First-principles data

At the rev-vdW-DF2//r²SCAN+rVV10 level, the reaction PCl3(g) → PCl2* + Cl* (dissociative adsorption; the two halves go to opposite ends of two neighbouring dimers) at whichever two nearby dimer atoms give the lowest path (bare Si and bare Si) on clean Si(001)-2×1 (2.36 nm² cell) (remark: not checked against measurements) shows an adsorption energy before reaction (negative if bound) of -0.82 eV, a reaction energy (from the separated reactants to the product) of -2.66 eV and a reaction energy (from the separated reactants to the product, at the best site found) of -2.88 eV.
According to r²SCAN+rVV10, the reaction O-WF5* + Si2H6 → O-WHF4* + SiH2(SiH3)F (ligand swap with a co-reactant; following O-H* + WF6 → O-WF5* + HF; the grafted W is bonded to one O of the surface) on α-cristobalite SiO2(101) with 4.9 single silanols per nm² (1.63 nm² cell) (remark: not checked against measurements) has an adsorption energy before reaction (negative if bound) of -0.38 eV, a reaction energy (from the separated reactants to the separated products) of 0.53 eV, a reaction energy (from the separated reactants to the separated products, at the best site found) of 0.46 eV, a reaction energy (from the separated reactants to the adsorbed products, before desorption) of 0.09 eV and a desorption energy of the gaseous product of 0.44 eV.